Simulation summary

We ran r²SCAN on monoclinic Al6Mg5O14 (space group P2/m) and found that its calculated density is 3.57 g/cm3 and its cohesive energy per atom is 5.95 eV atom⁻¹.

We ran r²SCAN+rVV10 on orthorhombic InSi2P (space group Pca21) and found that its V/N is 22.4 Å3/atom.

When cubic BeB2 (space group F-43m) is calculated with HSE, the magnetic moment per atom is 0.00 Bohr magnetons per atom.

When tetragonal Ga8Cu2La (space group I4/mmm) is calculated with r²SCAN, the V/N is 17.8 Å3/atom.

When trigonal CuNi2Mn3 (space group P-3m1) is calculated with r²SCAN, the calculated density is 7.61 g/cm3, the cohesive energy per atom is 4.00 eV atom⁻¹ and the D(EF) is 0.483 per eV per atom.

We ran r²SCAN+rVV10 on orthorhombic GaZn2Cu (space group Pmm2) and found that its modulus of rigidity is 40 GPa and its Young's modulus is 106 GPa.

We ran G0W0@HSE06 with spin-orbit coupling on trigonal SbSe (space group P-3m1) and found that its E_inv (G0W0, negative for inverted bands) is -0.14 eV and its classification margin from one-shot GW is 0.14 eV.

We ran HSE on orthorhombic InCs3Sb2 (space group Ibam) and found that its calculated direct band gap is 1.26 eV and its calculated SOC-corrected band gap is 1.16 eV.

We ran the Boltzmann equation for a metal (on r²SCAN's electron-phonon coupling, with PBEsol's spin-orbit correction) on cubic AlPtGe (space group F-43m) (spin-orbit: if heavy) and found that its resistivity due to phonon scattering at 300 K, calculated with the r2SCAN functional and any correction for spin-orbit interaction is 13.91 μΩ-cm, its r2SCAN electron-phonon resistivity at 300 K in the lowest-resistivity direction, including any SOC correction is 13.91 μΩ-cm, its resistivity anisotropy ρ_max/ρ_min (r2SCAN, with any spin-orbit correction) is 1.00, its r2SCAN electron mean free path at 300 K, including any spin-orbit correction is 9.1 nm, its Drude momentum relaxation time of electrons at 300 K in r2SCAN, with any spin-orbit coupling correction included is 8.8 fs and its line resistivity at 8 nm linewidth and 300 K (square cross-section, r2SCAN with any spin-orbit coupling correction) is 24.9 μΩ-cm.

We ran HSE on monoclinic GaCdCuS3 (space group Cm) and found that its calculated E_gap is 1.41 eV.

We ran r²SCAN on triclinic HfB2O5 (space group P-1) and found that its magnetic moment per atom is 0.00 Bohr magnetons per atom.

We ran r²SCAN on hexagonal Ir2Sr3O8 (space group P-62c) and found that its magnetic moment per atom is 0.00 Bohr magnetons per atom.